First-principles data

The coherent twin boundary on (10-12) in Sc (P63/mmc) was studied in PBEsol on r2SCAN geometries (remark: not checked against measurements), where its fault energy equals 172 mJ/m².
interstitial hydrogen near the interface between Si₃N₄ and Si(001) (host a-Si₃N₄, depth from interface 1: 1.5 Å, bonded neighbors: 1 N at q = +1, 1 Si at q = -1) was studied in r2SCAN (remark: one site in one model; shallow levels aren't counted), where its stable charge with the Fermi level at the VBM of Si equals 1 e and its stable charge with the Fermi level at the CBM of Si equals -1 e.
Within ωB97M-V/SMD//B3LYP-D4 with no outer waters, the [HfCl₄(H₂O)₂] species in an aqueous medium (singlet octahedral complex) is found to have an intrinsic atomic orbital charge on Hf of 1.26 e, a mean intrinsic atomic orbital charge per Cl ligand of -0.43 e, a mean intrinsic atomic orbital charge per water ligand of 0.23 e and an intrinsic atomic orbital charge on the most positive H of 0.453 e.
Within transition-state theory on r2SCAN+rVV10, the reaction Mo(CO)6 → Mo(CO)5* + CO* at a full inhibitor layer of 1,3-dimethylimidazol-2-ylidene (bound by IMe → C5H7N2* + ½ H2; 2.6 per nm²), less one molecule per cell, on clean (110) facet of Mo (1.54 nm² surface unit cell, gas-phase pressure of 10 Pa) (remark: not checked against measurements; from a constrained structure, not a true saddle; with estimated vibrations) is found to have a log10 of the net rate per site in s⁻¹, ignoring competing reactions (150 °C) of 4.2, a log10 of the net rate per site in s⁻¹, ignoring competing reactions (250 °C) of 4.2 and a log10 of the net rate per site in s⁻¹, ignoring competing reactions (350 °C) of 4.1.